formula, system, method, remark, quadrupole coupling C_Q of ¹¹⁵In [MHz], field-gradient asymmetry η
amorphous InGaZnO4 cooled from the melt at 3 K/ps, "In atom (with a share of the trapped electrons; neighbours O at 2.13, 2.16, 2.20 and 2.32 Å; nearest metal Ga at 3.11 Å; 1.41 Å from the defect) at an O vacancy (charge 0; the missing O was bonded to 3 In and 1 Zn; nearest metals In at 1.4 Å, In at 2.0 Å, In at 2.7 Å, Zn at 2.7 Å and Ga at 3.1 Å)", LAK on r2SCAN geometries, "such values missed their lab check, which had only other elements; a learned potential made the glass; it may ionize in a larger cell", 176, 0.66
amorphous In-Ga-Zn oxide (In:Ga:Zn = 10:1:1), "In atom (bonded to 6 O; 3.24 Å from the defect) at interstitial H (charge -1; as a hydroxyl; nearest metals In at 2.6 Å, Ga at 2.7 Å, In at 2.7 Å, In at 2.7 Å and In at 2.8 Å)", r²SCAN, "such values missed their lab check, which had only other elements; a learned potential made the glass; it may ionize in a larger cell; metals trap two of the electrons, and in HSE06 such forms are almost never as stable as charge +1", 232, 0.67